Computed values

formula & case & method & remark & harmonic wavenumber of the guest with the sheet held still (highest mode) [cm-1] & harmonic wavenumber of the guest with the sheet held still (2nd highest mode) [cm-1] & harmonic wavenumber of the guest with the sheet held still (3rd highest mode) [cm-1] & harmonic wavenumber of the guest with the sheet held still (4th highest mode) [cm-1] & harmonic wavenumber of the guest with the sheet held still (5th highest mode) [cm-1] & harmonic wavenumber of the guest with the sheet held still (6th highest mode) [cm-1] \\
\hline
one H2O molecule on free-standing pristine monolayer InSe & at the transition state for permeation & r2SCAN+rVV10 & bonds of the sheet break open & 3658 & 2502 & 1496 & 817 & 620 & 472 \\